Calculations on VZrS2Se2 [P-3m1] (+1.5% biaxial strain in the (0001) plane) with PBE+D3(BJ) yield a magnetic moment of 0.19 μB per atom. Calculations on tetragonal Ca2Mn2N [P4/mmm] (biaxially strained by +1% in the (001) plane) with GGA-PBE yield a magnetic moment of 0.00 μB per atom. Calculations on orthorhombic MnFe2Ge2 [Pbcm] with GGA-PBE yield a magnetic moment of 1.14 μB per atom. With r²SCAN, we obtain for hexagonal CuIn2GeO6 [P-6m2] (biaxially strained by +1.2% in the (0001) plane) a magnetic moment of 0.12 μB per atom. Calculations on tetragonal VAu4 [I4/m] ((110) biaxial strain, ε∥ = +2.4%, ε⊥ = 0) with GGA-PBEsol yield a magnetic moment of 0.43 μB per atom. In the lab, unstrained VAu4 (I4/m) shows a saturation moment per atom of 0.2 μB (0 K, approximate value, ordered alloy). With GGA-PBEsol, we obtain for Rb3CrBr6 [I4/mmm] (at 4 GPa) a magnetic moment of 0.30 μB per atom. Calculations on tetragonal CeOCl [P4/nmm] with HSE06 yield a magnetic moment of 0.33 μB per atom. Calculations on CrTaC2 [P4/mmm] with revPBE yield a magnetic moment of 0.58 μB per atom. Calculations on trigonal WCrN2 [P3m1] (cell parameters taken from WMoN2) with GGA-PBEsol yield a magnetic moment of 0.48 μB per atom. With GGA-PBE, we obtain for tetragonal FeCo6Pt7 [P4/mmm] (external pressure of 5 GPa) a magnetic moment of 1.22 μB per atom. Calculations on CdI2-type CoBr2 with GGA-PBEsol yield a magnetic moment of 1.00 μB per atom. Calculations on Cu3Au-type MnNi3 with r²SCAN+rVV10 yield a magnetic moment of 1.39 μB per atom. In experiments on MnNi3 (Pm-3m), the saturation moment per atom is 1.02 μB (Cu3Au type (L1_2)).